First-principles data

Within rVV10, S substituting for I in InTeI (C2/m) (1 in 12) is found to have a total spin magnetic moment of the cell of 0.928 μ_B and a largest single-site spin moment (m_max) of 0.330 μ_B.
Within DFT (r2SCAN), the Ga_Ta defect in double perovskite Sr₂AlTaO₆ (Fm3̄m, cubic) (1 of 4 replaced) (remark: doubtful) is found to have a total spin magnetic moment of the cell of 2 μ_B.